DFT results

We ran HSE06 on r2SCAN geometries on an O atom (bonded to 1 Ga and 2 Zn; 3.67 Å from the defect) at interstitial H (charge +1; as a hydroxyl; nearest metals Ga at 2.3 Å, Zn at 2.3 Å, Zn at 2.7 Å, Ga at 2.8 Å and In at 3.0 Å) in amorphous InGaZnO$_{4}$ with a low mass density of 5.53 g cm⁻³ (remark: such values missed their lab check; a learned potential made the glass) and found that its ¹⁷O quadrupole coupling C_Q (eQV_zz/h) is 6.06 MHz.